Q: What does r²SCAN give for EuLiSiO₄ (P2₁/c, monoclinic)?
A: The site-resolved magnetic moment (Eu) is 5.96 Bohr magnetons.

Task: estimate the r²SCAN result for Fe₃Hf₂Ge (R-3m, rhombohedral).
Answer: site-resolved magnetic moment (Hf) -0.50 Bohr magnetons, site-resolved magnetic moment (Fe) 2.17 Bohr magnetons and site-resolved magnetic moment (Ge) -0.04 Bohr magnetons

Q: What does r²SCAN give for ScZrCo2 (P4/mmm)?
A: The site-resolved magnetic moment (Sc) is -0.30 Bohr magnetons, the site-resolved magnetic moment (Zr) is -0.32 Bohr magnetons and the site-resolved magnetic moment (Co) is 1.31 Bohr magnetons.

Task: estimate the r²SCAN result for Co₈Mn (I4/mmm, tetragonal).
Answer: site-resolved magnetic moment (Mn) 3.47 Bohr magnetons

Q: What does r2SCAN+rVV10 give for RhMn₃Te₈ (R-3m, rhombohedral)?
A: The site-resolved magnetic moment (Mn) is 3.53 Bohr magnetons and the site-resolved magnetic moment (Rh) is -0.07 Bohr magnetons.

Q: What does r2SCAN+rVV10 give for W₄VSe₁₀ (R3m, rhombohedral)?
A: The site-resolved magnetic moment (V) is 1.02 Bohr magnetons.

Task: estimate the r2SCAN+U+rVV10 result for MoS₂O₈ (P-1, triclinic).
Answer: site-resolved magnetic moment (Mo) 1.18 Bohr magnetons

Task: estimate the r2SCAN+rVV10 result for C12H8CoCuN8O4 (C2/c).
Answer: site-resolved magnetic moment (Cu) 0.61 Bohr magnetons and site-resolved magnetic moment (Co) 2.53 Bohr magnetons

Q: What does r²SCAN give for VMn₃Li₄S₈ (R-3m, rhombohedral)?
A: The site-resolved magnetic moment (Mn) is 3.84 Bohr magnetons and the site-resolved magnetic moment (V) is 1.77 Bohr magnetons.

Q: What does r²SCAN give for Ru₄Sr₃O₁₂ (I4/mmm, tetragonal)?
A: The site-resolved magnetic moment (Ru) is 1.32 Bohr magnetons.

Task: estimate the r²SCAN result for GaIrFe₄ (P4/mmm, tetragonal).
Answer: site-resolved magnetic moment (Ir) 0.85 Bohr magnetons and site-resolved magnetic moment (Ga) -0.11 Bohr magnetons

Q: What does r2SCAN+U give for UNa₂RbBr₆ (R3, rhombohedral)?
A: The site-resolved magnetic moment (U) is 2.79 Bohr magnetons.

Q: What does r2SCAN+U give for ULiRbBr₅ (C2/c, monoclinic)?
A: The site-resolved magnetic moment (U) is 2.79 Bohr magnetons.

Q: What does r²SCAN give for Fe₃Si (triiron silicide) (I4/mmm, tetragonal)?
A: The site-resolved magnetic moment (Si) is -0.14 Bohr magnetons.

Q: What does r2SCAN+U give for UMgTlBr₆ (P-31c, trigonal)?
A: The site-resolved magnetic moment (U) is 2.79 Bohr magnetons.

Q: What does r2SCAN+rVV10 give for NpInRbCl₆ (P4₂nm, tetragonal)?
A: The site-resolved magnetic moment (Np) is 2.88 Bohr magnetons.

Q: What does r²SCAN give for Mn7SnN2 (P4/mmm)?
A: The site-resolved magnetic moment (N) is -0.04 Bohr magnetons.

Task: estimate the r2SCAN+rVV10 result for TiCrCs₂S₄ (Fddd, orthorhombic).
Answer: site-resolved magnetic moment (Cr) 3.00 Bohr magnetons and site-resolved magnetic moment (Ti) 0.33 Bohr magnetons

Q: What does r²SCAN give for InTi₂ZrC (P4/mmm, tetragonal)?
A: The site-resolved magnetic moment (Zr) is 0.07 Bohr magnetons, the site-resolved magnetic moment (Ti) is 0.28 Bohr magnetons, the site-resolved magnetic moment (In) is -0.03 Bohr magnetons and the site-resolved magnetic moment (C) is -0.04 Bohr magnetons.

Task: estimate the r2SCAN+rVV10 result for U₃K₃GeS₈ (R-3m, rhombohedral).
Answer: site-resolved magnetic moment (U) 2.14 Bohr magnetons

Task: estimate the r2SCAN+rVV10 result for Ag2AlSnTe4 (I-4).
Answer: site-resolved magnetic moment (Sn) 0.03 Bohr magnetons

Q: What does r2SCAN+rVV10 give for Na2EuMgSb2 (Pmc21)?
A: The site-resolved magnetic moment (Eu) is 6.90 Bohr magnetons.

Q: What does r²SCAN give for YWFe11 (Imm2)?
A: The site-resolved magnetic moment (Y) is -0.33 Bohr magnetons and the site-resolved magnetic moment (W) is -0.71 Bohr magnetons.

Task: estimate the r²SCAN result for InZr₂Sc₈ (C2/m, monoclinic).
Answer: site-resolved magnetic moment (Zr) -0.07 Bohr magnetons